Calculated properties

Task: estimate the r2SCAN+rVV10 result for layered hexagonal (held flat) GaN with Gd on 8.33% of the cation sites (clamped to the wurtzite phase's (0001) plane at +1% biaxial strain, one quasi-random Ga44Gd4N48 cell) (remark: the same calculation in HSE06 missed its lab check; 4f levels left out).
Answer: theoretical bandgap energy (counting any defect levels) 2.06 eV

Task: estimate the PBEsol result for Y-doped rocksalt GaN with 41.7% of the cation sites substituted (0 GPa, Ga28Y20N48 quasirandom supercell, single configuration) (remark: the same calculation in HSE06 missed its lab check).
Answer: theoretical bandgap energy (counting any defect levels) 1.41 eV

Task: estimate the r2SCAN ΔSCF on r2SCAN+rVV10 geometries result for a C atom (in C4H8O; bonded to 3 H and C) of reacted butanal (inserted into a surface Si-O bond) on amorphous SiO2 with 4.1 F per nm² (coverage 0.69 per nm²) (remark: not checked against measurements; one small patch, and a learned potential made the glass; the surface is metastable, as it has a lower form; other products may be lower).
Answer: core-level C 1s binding-energy shift (relative to C bonded to 3 H and C in gaseous butanal) -0.27 eV, initial-state part of the C 1s shift (relative to C bonded to 3 H and C in gaseous butanal) 0.31 eV and final-state (screening) part of the C 1s shift (relative to C bonded to 3 H and C in gaseous butanal) -0.58 eV

Q: What does r2SCAN+rVV10//rev-vdW-DF2 give for Hf(NH2)Cl2(ads) → HfCl2(ads) + NH2(ads) on mixed-terminated (Hf/N) HfN(100) (remark: this method puts whole depositions too far uphill; the program warned about an electronic state)?
A: The reaction energy E_rxn, non-interacting separate adsorbates is 0.49 eV.